{"formula": "LaPdZnGe2", "sg": "No. 119", "xc": "DFT-PBEsol", "bulk modulus [GPa]": 105}